Calculated properties

[HSE06] BaGe2O5 in Cmce: calculated bandgap energy = 3.96 eV
[HSE06] RbTaNb2O8 in P2/c: calculated bandgap energy = 5.05 eV
[HSE06] GdIn16VAs6Se36 in P1: calculated bandgap energy = 1.37 eV
[G0W0 with spin-orbit coupling] LiBaSb in P63/mmc: calculated bandgap energy = 1.46 eV
[HSE06] TlBO2 in R-3c: calculated bandgap energy = 3.77 eV
[HSE06] YSc3S6 in Ia-3: calculated bandgap energy = 2.56 eV
[r2SCAN] Ta3B4 in Immm: calculated bandgap energy = 0.00 eV
[HSEsol] LiCaAlN2 in P2/m: calculated bandgap energy = 2.66 eV